Calculated properties

We ran r2SCAN+rVV10 on the reaction Ru(tmm)(CO)3 → Ru(tmm)(CO)2* + CO* (Ru(tmm)(CO)3 = tricarbonyl(trimethylenemethane)ruthenium) at a full inhibitor layer of imidazole (bound by imidazole → C3H3N2* + ½ H2; 4.4 per nm²) on clean Ru(0001) (1.57 nm² cell) (remark: a spectator ligand has slipped on or left its metal; the inhibitors move aside, over an unknown barrier) and found that its shorter active Ru-C distance in the transition state is 1.90 Å, its reacting Ru-C distance at the transition state (longer of two) is 2.78 Å and its r‡(Ru–Ru) of the reacting pair is 3.96 Å.